{"formula": "ordered Hf₀.₅Zr₀.₅Si₂", "sg": "P-1, #2", "xc": "PET-OMAD-S (machine-learned potential)", "bulk modulus [GPa]": 130}
{"formula": "Mn₂Ge", "sg": "P6₃/mmc, #194", "case": "point defect Sb_Ge, 1 out of 12", "xc": "r2SCAN", "density of states within about 0.4 eV of the Fermi level [states/eV per atom]": 0.555, "spin polarisation near the Fermi level [%]": -25.52, "net spin moment of the cell [μB]": 78.13, "largest spin moment on one atom [μB]": 3.511}
{"formula": "Li₄HF₃", "sg": "Pm-3m, #221", "xc": "B3PW91", "theoretical widest gap near the Fermi level [eV]": 9.010, "theoretical gap between filled and empty levels [eV]": 9.010}
{"formula": "BaAlGeF", "sg": "P4/nmm", "case": "neutral Cu interstitial, 32-atom cell", "xc": "optB88-vdW", "theoretical gap between filled and empty levels [eV]": 0.000}
{"formula": "B₆N₅P", "sg": "Pmm2, #25", "case": "point defect V_P⁰, 48-site supercell, all Δμ = 0 relative to the elemental phases", "xc": "HSE06", "remark": "doubtful: it includes the strain energy of another functional's geometry", "formation energy [eV]": 1.15}
{"formula": "Co₂GdB₂", "case": "(101)-oriented slab, ≈10 Å thick, Co → Fe substitution at the outermost Co sites", "xc": "r2SCAN", "density of states within about 0.2 eV of the Fermi level [states/eV per atom]": 0.390, "spin polarisation near the Fermi level [%]": 40.69, "largest spin moment on one atom [μB]": 7.096}
{"formula": "PtHf₂Si₂", "sg": "P4/mbm, #127", "case": "point defect V_Pt⁰, 40-site supercell, all Δμ = 0 relative to the elemental phases", "xc": "r2SCAN+D3(BJ)-ATM", "formation energy [eV]": 3.63}
{"formula": "(101) IrTaCa surface", "sg": "P4/nmm, #129", "case": "slab thickness = 15.0 Å", "xc": "optPBE-vdW", "work function [eV]": 3.96}
{"formula": "Al₂GaTe₃", "sg": "C2/m, #12", "xc": "r2SCAN+D3(BJ)", "mean spacing of the layers [Å]": 7.697}
{"formula": "(11-20) AgIr₃Sc₄ surface", "sg": "R-3m, #166", "case": "slab thickness = 11.4 Å", "xc": "PET-OMat-S (machine-learned potential)", "surface energy [J/m2]": 1.36}
{"formula": "(111) Se surface", "sg": "Pm-3m, #221", "case": "slab thickness = 12.9 Å", "xc": "r2SCAN", "remark": "doubtful", "density of states within about 0.2 eV of the Fermi level [states/eV per atom]": 0.435}
{"formula": "MgScAu2Si2", "sg": "Amm2", "case": "Al substituting for Si, 1 in 8", "xc": "HSE06", "substitution energy [eV]": 0.17}
{"formula": "orthorhombic CdCu₂GeSe₄", "case": "point defect Br_Se (site 3 of 3), 1 out of 16", "xc": "r2SCAN+rVV10", "net spin moment of the cell [μB]": 0.926, "largest spin moment on one atom [μB]": 0.180}
{"formula": "Pd₂LaF₈", "sg": "C2/m, #12", "case": "point defect Rh_Pd, 1 out of 6", "xc": "HSE06", "remark": "doubtful: the cells may be in different spin or electronic states, so their differences needn't come from the stated change", "density of states within about 0.4 eV of the Fermi level [states/eV per atom]": 0.001}
{"formula": "VZrHfS₆", "sg": "R3, #146", "case": "point defect Hfᵢ⁰, 36-atom supercell", "xc": "r2SCAN+D3(BJ)", "remark": "doubtful: the run may have ended in a false, metastable or unconverged electronic or spin state", "density of states within about 0.4 eV of the Fermi level [states/eV per atom]": 0.216, "spin polarisation near the Fermi level [%]": 98.26}
{"formula": "Al₇Cu₂Y₂Ca", "sg": "R-3m, #166", "xc": "r2SCAN", "lattice constant a [Å]": 5.514, "lattice constant c [Å]": 25.37}